Computed values

anatase titania (I4₁/amd, #141), vanadium dopant on a Ti site, charge 0, spin 1/2, about Cs symmetry, nucleus: Ti with 6 O at 1.90 to 1.99 Å, 3.01 Å from the atom with the most spin, mean of 2 alike by HSE06 (remark: hardly checked against measurements for such a metal) → isotropic HFCC of titanium-47 -4.67 MHz, A_dip(⁴⁷Ti) (A∥ = A_iso + 2A_dip) -0.34 MHz
tetragonal SrTiO3 (I4/mcm), Au on Ti's site, charge -2, spin 1/2, about C1 symmetry, nucleus: Ti with 6 O at 1.82 to 2.07 Å, 3.9 Å from the atom with the most spin by HSE06 (remark: hardly checked against measurements for such a metal; this charge is never the stable one; some of the distortion may be the host's own) → isotropic HFCC of titanium-47 -5.47 MHz, A_dip(⁴⁷Ti) (A∥ = A_iso + 2A_dip) -1.20 MHz
β-Ga2O3 (C2/m), Ti on Ga's site next to interstitial O, charge 0, spin 1/2, on the Ga site with 6 O at a mean 2.00 Å, about C1 symmetry, nucleus: Ti with 7 O at 1.92 to 2.22 Å, part of the defect, 1.93 Å from the atom with the most spin by r2SCAN on HSE06 geometries (remark: transition-metal guests' couplings missed their lab check; this charge is never the stable one; in a test radical the isotropic part was over 25% off the all-electron value) → isotropic HFCC of titanium-47 7.32 MHz, A_dip(⁴⁷Ti) (A∥ = A_iso + 2A_dip) -0.28 MHz
monoclinic ZrO2 (P21/c), La on Zr's site next to Ti on Zr's site, charge -2, spin 1/2, about C1 symmetry, nucleus: Ti with 7 O at 1.92 to 2.66 Å, part of the defect and with the most spin by DD-PBE0 on HSE06 geometries (remark: transition-metal guests' couplings missed their lab check; much of the isotropic part may be the PAW potential's error; the orbital term is left out, and may be large) → isotropic HFCC of titanium-47 43.3 MHz
monoclinic hafnia, defect pair of a Ti dopant on a Hf site and a N dopant on an O site (TiHf–NO), charge +2, spin 1/2, on the O site with 3 Hf at a mean 2.08 Å, about C1 symmetry, nucleus: Ti with 6 O at 1.92 to 2.26 Å and 1 N at 2.01 Å, part of the defect, 2.01 Å from the atom with the most spin by HSE06 (remark: transition-metal guests' couplings missed their lab check; much of the isotropic part may be the PAW potential's error; the orbital term is left out, and may be large) → isotropic HFCC of titanium-47 1.21 MHz
HfZrO4 (Pc), Mg on Hf's site next to Ti on Hf's site, polar orthorhombic phase, Hf and Zr in alternate (001) planes, charge -1, spin 1/2, about C1 symmetry, nucleus: Ti with 7 O at 1.78 to 2.57 Å, part of the defect, 3.8 Å from the atom with the most spin by HSE06 (remark: transition-metal guests' couplings missed their lab check; this charge is never the stable one) → isotropic HFCC of titanium-47 0.18 MHz, A_dip(⁴⁷Ti) (A∥ = A_iso + 2A_dip) -0.07 MHz
HfSiO4 (I41/amd), N on O's site next to Ti on Hf's site, charge 0, spin 1/2, about Cs symmetry, nucleus: Ti with 7 O at 2.01 to 2.27 Å and 1 N at 2.06 Å, part of the defect, 2.06 Å from the atom with the most spin by HSE06 (remark: transition-metal guests' couplings missed their lab check) → isotropic HFCC of titanium-47 4.25 MHz, A_dip(⁴⁷Ti) (A∥ = A_iso + 2A_dip) -0.39 MHz
4H-silicon carbide, defect pair of a Ti dopant on a Si site and C on the Si site (TiSi–CSi), 4H polytype, charge -1, spin 1/2, on the quasi-cubic site of Si and the quasi-cubic site of Si, about C1 symmetry, nucleus: Ti with 4 C at 2.05 to 2.10 Å, part of the defect and with the most spin by HSE06 (remark: transition-metal guests' couplings missed their lab check; much of the isotropic part may be the PAW potential's error; the orbital term is left out, and may be large) → isotropic HFCC of titanium-47 25.7 MHz
wurtzite AlN (P63mc), C on N's site next to Ti on Al's site, charge +1, spin 1/2, about C3v symmetry, nucleus: Ti with 3 N at 1.92 Å and 1 C at 1.97 Å, part of the defect, 1.97 Å from the atom with the most spin by r2SCAN on HSE06 geometries (remark: transition-metal guests' couplings missed their lab check; much of the isotropic part may be the PAW potential's error; the orbital term is left out, and may be large; in a test radical the isotropic part was over 25% off the all-electron value) → isotropic HFCC of titanium-47 -115 MHz
beta-silicon nitride, defect pair of a Ti dopant on a Si site and a P dopant on a Si site (TiSi–PSi), charge 0, spin 1/2, about C1 symmetry, nucleus: Ti with 4 N at 1.91 to 1.98 Å, part of the defect and with the most spin by DD-PBE0 on HSE06 geometries (remark: transition-metal guests' couplings missed their lab check; much of the isotropic part may be the PAW potential's error; the orbital term is left out, and may be large) → isotropic HFCC of titanium-47 31.1 MHz